DFT results

Compound & Space group & Case & Functional & Remark & Magnetic moment [μB/atom] & lab value \\
\hline
Ni2PdCo2 & I4mm, No. 107 & (110) slab, 3.5 Å film & LDA & - & 1.09 & - \\
FeNi & R-3m, No. 166 & (10-10) slab, 4.3 Å film & LDA & - & 1.74 & - \\
VMnO4 & Pmn21, No. 31 & (100) slab, 8.6 Å film & WC & - & 0.66 & - \\
CrNb2CN2 & Immm & (001) surface, 18.4 Å film & GGA-PBEsol & - & 0.37 & - \\
CsCl-type MnNi & - & (110) slab, 10.1 Å film & revPBE & - & 2.17 & - \\
rutile VO2 & - & (100) slab, 11.3 Å film & LDA & - & 0.26 & - \\
AgCo2Ir & Pmmm, No. 47 & - & GGA-PBEsol & doubtful & 0.92 & - \\
CoMnP & Pnma, No. 62 & - & r²SCAN & - & 1.03 & saturation moment per atom = 1 μB (approximate) \\